First-principles data

1. hexagonal Ni3TiO5 [P63/mmc]: r2SCAN+U (remark: the magnetic order is undecided) maximum on-site magnetic moment 1.68 Bohr magnetons, Js 0.00 T, energy of the lowest non-ferromagnetic order relative to the ferromagnetic state -89 meV per magnetic atom
2. tetragonal Ag2OF2 [I-4m2]: DFT-r2SCAN maximum on-site magnetic moment 0.27 Bohr magnetons, Js 0.00 T, energy of the lowest non-ferromagnetic order relative to the ferromagnetic state -8 meV per magnetic atom